SevenNet-l3i5 (machine-learned potential) predicts that the neutral antimony vacancy (site 4 of 5) in triclinic In3Ga4As2Sb5 [P1, No. 1] (vs. pure elements, 28 atoms/cell) has an E_f of 1.69 eV.
r2SCAN gives a neutral Si vacancy (site 2 of 2) in Ge7Si2C3 [Cm] (36-atom cell) an avg. 1NN radial relaxation around the defect (+ outward, − inward) of -0.204 Å and a maximum host-atom displacement Δr_max of 0.346 Å.
r²SCAN+rVV10 gives a neutral platinum antisite on the tin site in tetragonal CoPt9Sn2 [P4/mmm, No. 123] (24-site supercell) (remark: not the ground state; doubtful) a net magnetic moment of the simulation cell (spin only) of 7.282 μB.
PBEsol predicts that a neutral Ga-on-Y antisite in YPt6Ga [P4/mmm] (32-atom cell, from the pure elements) has an E_f of 2.42 eV.